CoFe7 (Fm-3m) by SevenNet-0 (machine-learned potential) → lowest optical phonon frequency at Γ (imaginary shown as negative) 49.12 cm⁻¹
SnCaCl4 (C2/m, monoclinic) by rev-vdW-DF2 → theoretical density 2.910 g/cc, mean NN distance 2.764 angstrom, lattice constant a 13.47 angstrom, b-axis length 4.137 angstrom, lattice constant c 7.267 angstrom, angle β between the conventional lattice vectors a and c 122.1 degrees
Sr2MgH6 (P-3m1), -1% uniaxial strain along [11-20] by vdW-DF-cx (remark: doubtful) → harmonic average of the effective mass of holes over crystal directions 0.781 m₀
CsUTiTe5 (Pmma) by GGA-PBEsol → density of states within about 0.4 eV of the Fermi energy 0.913 states/eV per atom, degree of spin polarisation around EF 60.15 %, max. atomic spin moment ms 1.684 μB
Zr2SrBaO6 (P4/mmm, tetragonal) by PET-OMAD-S (machine-learned potential) → volume per atom 14.4 Å^3/atom
PtV2S6 (C2/m), -2% uniaxial strain along [010] by PBEsol+DMFT → long-time d-shell moment in the paramagnet (maximum over sites) 0.059 μB, largest instantaneous d-shell magnetic moment 1.749 μB, mass enhancement m*/m 1.044
Rh8V (I4/mmm, tetragonal), at a pressure of 9 GPa by TASK → density of states within about 0.2 eV of the Fermi energy 0.941 states/eV per atom
SnGe4Si7 (Cm, monoclinic), -2% (010) biaxial strain by r²SCAN → volume per atom 21.4 Å^3/atom
Cs2ReF6 (cesium hexafluororhenate(IV)) (P-3m1, trigonal), (0001)-plane biaxial strain: +1.5%, cell clamped out of plane by GGA-PBEsol → magnetic moment 0.33 μB/atom
WCr6Si (Pm-3, cubic) by GGA-PBEsol → volume per atom 12.0 Å^3/atom
AlMo2Ti3 (P4/mmm, tetragonal), at a pressure of 4 GPa by LDA → volume per atom 14.8 Å^3/atom
CaIr2Sn7 (I4/mmm) by optB88-vdW → theoretical bandgap energy 0.00 eV
CrC2 (P6/mmm), on the lattice of CrB2 by GGA-PBEsol → magnetic moment 0.65 μB/atom
Co2CuAl4 (C2/m) by r²SCAN → bulk modulus K 111 GPa
B2 CoFe (Pm-3m), +1.5% biaxial strain in the (110) plane by HSE → magnetic moment 2.48 μB/atom; vs experimental value: unstrained CoFe (CuZn type, Pm-3m): saturation moment per atom 2.35 μB (0 K, ordered state)
Ge2BiO3 (C2/m, monoclinic) by r2SCAN+rVV10 → theoretical density 6.625 g/cc, mean NN distance 1.960 angstrom, lattice constant a 10.26 angstrom, b-axis length 8.167 angstrom, lattice constant c 5.492 angstrom, angle β between the conventional lattice vectors a and c 118.8 degrees
Ir5CrAs (P4/mmm, tetragonal) by WC → magnetic moment 0.11 μB/atom
HoNaRb2F6 (I4/m, tetragonal) by SevenNet-l3i5 (machine-learned potential) → formation enthalpy -3.39 eV atom⁻¹
Mo2VTiO6 (R3, rhombohedral) by HSE (remark: doubtful) → magnetic moment 0.10 μB/atom
InFe6Ge (P4/mmm, tetragonal), using the Fe6AlGe cell parameters by r2SCAN+rVV10 → magnetic moment 1.83 μB/atom
TiLi2Ag2S4 (I-42m, tetragonal), -1% strain applied along the [001] axis by PBE0 → strong-absorption onset (α = 10 μm⁻¹) 4.033 eV, reflectance (589 nm) 16.19 %, RI at 589 nm 2.347, k at 589 nm 0.000, RI at 193 nm 1.496, k at 193 nm 1.364
FeCo3Pd (P1), P1 order by EAM (force field) → bulk modulus K 166 GPa
AuBe5-type Ni5U by PET-OMat-S (machine-learned potential) (remark: without LO-TO splitting) → top zone-centre optical mode 396 cm⁻¹
LaAgGe2Al (I-4m2) by GGA-PBEsol → stiffness matrix element C33 124.9 GPa, stiffness matrix element C44 18.40 GPa, Poisson's ratio (Voigt–Reuss–Hill average) 0.347, polycrystalline longitudinal sound velocity 4.240 km s⁻¹, shear sound speed (polycrystalline) 2.053 km s⁻¹, Debye temperature from elastic constants 252.2 K
IF5 (iodine(V) fluoride) (Cmc21, orthorhombic), at a pressure of 4 GPa by HSE06+D3 → distance from I to its farthest first-shell neighbor 1.929 angstrom, ΔV/V -17.97 %
TaSrNO2 (Pmc21, orthorhombic), -2% strain applied along the [010] axis by GGA-PBEsol → volume per atom 13.0 Å^3/atom
Sn6GeSi5 (P3m1) by vdW-DF3-opt2 → volume per atom 27.5 Å^3/atom
CdHgSeTe (P3m1, trigonal) by SOGGA → volume per atom 31.1 Å^3/atom
FeNb8 (Fmmm, orthorhombic) by r2SCAN+rVV10 → density of states within about 0.2 eV of the Fermi energy 0.968 states/eV per atom
Bi2FeZr6 (P-62m, hexagonal) by SevenNet-0 (machine-learned potential) → formation enthalpy -0.34 eV atom⁻¹
KYZnCl6 (P312) by r2SCANh → theoretical bandgap energy 5.79 eV
In3AlRh2Cu2Fe4Hf4 (Fmm2, orthorhombic), (001)-plane biaxial strain: +1%, cell clamped out of plane by HSE (remark: doubtful) → max. atomic spin moment ms 2.784 μB